First-principles data

rev-vdW-DF2 gives the band of the scissor of NH2 bonded to Si (4 modes per cell) at the reacting site before the step N-H* + HfCl4 → N-HfCl3* + HCl on (NH2 + H)/Si(100)-(2×1) with one pair on every dimer and all pairs oriented alike along the row (slab model with a cell area of 1.2 nm²) (remark: not checked against measurements) an IR intensity per cell with the field normal to the surface of 37 km/mol.
rev-vdW-DF2 predicts that the band of the antisymmetric deformation of CH3 bonded to Si (12 modes per cell) on amorphous SiO2 with 4.1 Si-CH3 per nm² (slab model with a cell area of 1.5 nm²) (remark: not checked against measurements; one small patch, and a learned potential made the glass) has an IR intensity per cell with the field normal to the surface of 9.0 km/mol.
rev-vdW-DF2 predicts that the band of the Si-N stretch of NH bonded to Hf and Si (mixed with the motion of the slab's own bonds; one mode per cell) at the reacting site after the step N-H* + Hf(NMe2)4 → N-Hf(NMe2)3* + HNMe2 on (0001) surface of β-Si3N4 bearing 6.0 NH2 and 6.0 NH per square nanometer (slab model with a cell area of 1.5 nm²) (remark: not checked against measurements; the product may have lower forms) has an IR intensity per cell with the field normal to the surface of 99 km/mol.
r²SCAN+rVV10 gives the band of the O-H stretch of hydrogen-bonded OH bonded to two La (one mode per cell) on hydroxylated (0001) face of La2O3 in the hexagonal phase with an areal density of 10.0 OH per nm² (slab model with a cell area of 1.2 nm²) (remark: not checked against measurements; one of several forms of this termination) an IR intensity per cell with the field normal to the surface of 5.0 km/mol.